First-principles data

Q: What does r2SCAN+rVV10//rev-vdW-DF2 give for MoOBr2 adsorbed on Mo(110) already carrying 8.0 O adatoms per square nanometre (periodic surface cell of 1.12 square nanometres) (remark: the same calculation in rev-vdW-DF2 missed its lab check on clean surfaces; an adsorbed state may be short-lived)?
A: The coverage-induced change in adsorption energy from the clean surface (positive if weaker) is 1.45 eV.